Computed values

r2SCAN run on BePbCd2S4 in I-42m finished: volume = 23.6 Å³ per atom
TASK run on BaSrCaB₂O₆ in Cm, no. 8 finished: calculated band gap = 5.96 eV
rVV10 run on BSF in Amm2, no. 38 (remark: without LO-TO splitting) finished: highest zone-center phonon frequency = 1289 cm⁻¹
OFR2 run on Y₄AsBiSb₂ in Cmmm, no. 65, -3.6% biaxial strain parallel to (001), zero out-of-plane strain finished: density of states within about 0.2 eV of the Fermi level = 0.139 states/eV per atom, energy relative to the unstrained cell = 42.26 meV/atom, mean in-plane stress, positive in tension = -7.024 GPa
r2SCAN run on Sc₂Ge₂Te₇ in C2/m, no. 12 finished: volume = 35.0 Å³ per atom
PET-OMAD-S (machine-learned potential) run on CaRhN in P4₂/mmc, no. 131 finished: formation energy = -0.64 eV per atom
PBEsol+D3(BJ) run on BaO₄Br₂ in Ccce, no. 68 (remark: doubtful: it relaxed to a cell whose proportions differ from the given one's by over 8%) finished: hole mass (harmonic mean over directions) = 1.829 m_e
HSE06 run on AlN in F-43m finished: calculated band gap = 4.58 eV [observed: band gap 5.34 eV (zincblende)]
r2SCAN run on TiNi₂ in Cmcm, no. 63, -1% [010] uniaxial strain finished: calculated band gap = 0.00 eV
PBEsol run on LiSr₂AsO in P4/mmm, no. 123 finished: elastic constant C44 = 44.48 GPa, Poisson's ratio (Hill average) = 0.195, longitudinal speed of sound in a polycrystal = 5.125 km/s, transverse speed of sound in a polycrystal = 3.156 km/s, elastic Debye temperature = 378.4 K
HSE06 run on WPdNi4 in F-43m finished: volume = 11.7 Å³ per atom
SG4 run on rubidium dichloroiodide in R3̄m, no. 166 finished: mean electronic relative permittivity = 3.318, long-wavelength refractive index (mean over directions) = 1.821, birefringence (extraordinary less ordinary index) = 0.471